CsKPaBr6 [P-31c] / r²SCAN+rVV10 (remark: has imaginary modes) / phonon ω_min (imaginary modes negative) -23 cm⁻¹ / largest phonon frequency in the Brillouin zone 203 cm⁻¹
YFe(AsO4)2 [No. 119] / r²SCAN+U (remark: has imaginary modes) / phonon ω_min (imaginary modes negative) -17 cm⁻¹ / largest phonon frequency in the Brillouin zone 968 cm⁻¹ / highest Γ-point LO phonon wavenumber 959 cm⁻¹
La8MgAl7O24 [Pm-3m] / DFT (r2SCAN) (remark: has imaginary modes) / phonon ω_min (imaginary modes negative) -118 cm⁻¹
Hf2SnF11 [No. 72] / DFT (r2SCAN) (remark: has imaginary modes) / phonon ω_min (imaginary modes negative) -33 cm⁻¹ / largest phonon frequency in the Brillouin zone 674 cm⁻¹
Ba4Bi3O10 [I4/mmm] / DFT (r2SCAN) (remark: has imaginary modes) / phonon ω_min (imaginary modes negative) -414 cm⁻¹
LaPd2Sb2 [P4/nmm] / DFT (r2SCAN) (remark: has imaginary modes) / phonon ω_min (imaginary modes negative) -27 cm⁻¹ / largest phonon frequency in the Brillouin zone 202 cm⁻¹
LaHfO2N [I212121] / DFT (r2SCAN) (remark: has imaginary modes) / phonon ω_min (imaginary modes negative) -63 cm⁻¹ / largest phonon frequency in the Brillouin zone 859 cm⁻¹ / highest Γ-point LO phonon wavenumber 859 cm⁻¹
Sr2Nb2O7 [Cmc21] / DFT (r2SCAN) (remark: has imaginary modes) / phonon ω_min (imaginary modes negative) -53 cm⁻¹ / largest phonon frequency in the Brillouin zone 878 cm⁻¹ / highest Γ-point LO phonon wavenumber 868 cm⁻¹
Rb2NaBiF6 [Fm-3m] / DFT (r2SCAN) (remark: has imaginary modes) / phonon ω_min (imaginary modes negative) -64 cm⁻¹ / largest phonon frequency in the Brillouin zone 481 cm⁻¹
cubic titanium pyrophosphate [No. 205] / DFT (r2SCAN) (remark: has imaginary modes) / phonon ω_min (imaginary modes negative) -94 cm⁻¹ / largest phonon frequency in the Brillouin zone 1297 cm⁻¹
Ba4Au2O [P21/m] / DFT (r2SCAN) (remark: has imaginary modes) / phonon ω_min (imaginary modes negative) -20 cm⁻¹ / largest phonon frequency in the Brillouin zone 295 cm⁻¹
ZnFeSnO4 [No. 74] / r²SCAN+U (remark: has imaginary modes) / phonon ω_min (imaginary modes negative) -89 cm⁻¹ / largest phonon frequency in the Brillouin zone 645 cm⁻¹ / highest Γ-point LO phonon wavenumber 645 cm⁻¹